First-principles data

HSE06 run on N2 Ta1 Y1 in #62, (010) surface, film 6.4 angstroms in thickness finished: calculated band gap = 0.00 eV
r²SCAN run on TiCo6Si6 in P6/mmm, (10-11) surface, 10.9 Å film (remark: doubtful) finished: calculated band gap = 0.00 eV
HSE12s run on BaSrCaLaTe4 in P2/m finished: calculated band gap = 0.00 eV
r²SCAN+SOC run on Ir3Ga2Al in P4/mmm, (110) surface, 8.5 Å film finished: calculated band gap = 0.00 eV
GW (G0W0 from r²SCAN) run on ordered Ga0.4Al0.6P in #5 finished: calculated band gap = 2.26 eV
r²SCAN+SOC run on Ba1 Ga6 Mg2 in #71, (100) surface, film 6.5 angstroms in thickness finished: calculated band gap = 0.00 eV
PBEsol+DMFT run on Au4 Ni1 in #87 finished: calculated band gap = 0.00 eV
HSE06 run on TiPdCuIn in F-43m, (110) surface, 6.7 Å film finished: calculated band gap = 0.00 eV